Simulation summary

We ran RPBE on r2SCAN+rVV10 geometries on a short-circuited HfN(111)/Ga0.67Sc0.33N(0001)/HfN(111) capacitor with a wurtzite film and N-terminated electrodes (film thickness 8 cation planes, less abundant cation ordered in zigzag chains, rock-salt-structured HfN strained in-plane to match the film, atomically sharp interfaces, single-domain state) (remark: the same calculation in HSE06 missed its lab check; an electrode reconstructed) and found that its n-type SBH (polarization away from the interface) is 2.62 eV, its electron barrier height for polarization directed toward the interface is 1.16 eV, its Schottky barrier for holes ΦBp (P away from the contact) is 0.48 eV and its depth of the valence-band maximum below the electrode Fermi level (P toward the interface) is 1.95 eV.

We ran DFT (r2SCAN) on a Zn atom (bonded to 4 O; 3.86 Å from the defect) at an O vacancy holding one H (charge +1; as H on metal; the missing O was bonded to 4 Zn; nearest metals Zn at 1.9 Å, Zn at 1.9 Å, Zn at 2.1 Å, Zn at 2.6 Å and Zn at 3.2 Å) in amorphous oxide of In and Zn in the atomic ratio 1:5 (remark: not checked against measurements; a learned potential made the glass; without the cell's charged background, about 0.2 eV higher per unit of positive charge; with the core hole its sign may differ) and found that its Zn 1s binding energy shift in the initial-state approximation, relative to the Zn mean in the pristine film is 0.23 eV and its Zn 1s binding energy shift in the initial-state approximation, relative to the same atom without the defect is 0.08 eV.